{"compound": "Hf₃Nb₂O₁₀", "space_group": "No. 139", "system": "+1.2% isotropic strain within the (001) plane", "method": "PET-MAD-S 1.6 (machine-learned potential)", "average volume per atom [Å3/atom]": 10.8}
{"compound": "BaScIr₆Si₄", "space_group": "No. 191", "system": "under 3 GPa pressure", "method": "PET-OMat-S (machine-learned potential)", "average volume per atom [Å3/atom]": 16.7}
{"compound": "Heusler TiRu₂Al", "space_group": "No. 225", "method": "r²SCAN", "average volume per atom [Å3/atom]": 13.9}
{"compound": "NiRhAsBi", "space_group": "No. 156", "method": "GGA-PBE", "average volume per atom [Å3/atom]": 18.2}
{"compound": "BSbGaAl₂As₅", "space_group": "No. 160", "method": "GGA-PBEsol", "average volume per atom [Å3/atom]": 22.4}
{"compound": "CoNi2GeAl2", "space_group": "P4mm", "system": "+2.4% uniaxial strain along [110]", "method": "GGA-PBE", "average volume per atom [Å3/atom]": 12.3}
{"compound": "PdNi₂", "space_group": "No. 164", "method": "revPBE", "average volume per atom [Å3/atom]": 12.9}
{"compound": "AgSbSeTe", "space_group": "No. 156", "system": "+2% isotropic strain within the (0001) plane", "method": "GGA-PBE", "average volume per atom [Å3/atom]": 27.4}
{"compound": "Ta₃W₂Cr₃N₄", "space_group": "No. 99", "system": "+2.4% isotropic strain within the (001) plane", "method": "PET-OMAD-S (machine-learned potential)", "average volume per atom [Å3/atom]": 11.5}
{"compound": "C15 ScAl₂", "space_group": "No. 227", "method": "SevenNet-l3i5 (machine-learned potential)", "average volume per atom [Å3/atom]": 18.2}
{"compound": "ordered W₀.₅Mo₀.₅GeSi", "space_group": "No. 38", "method": "GGA-PBE", "average volume per atom [Å3/atom]": 14.5}
{"compound": "ordered InAs₀.₄Sb₀.₆", "space_group": "No. 160", "method": "GGA-PBE", "average volume per atom [Å3/atom]": 33.7}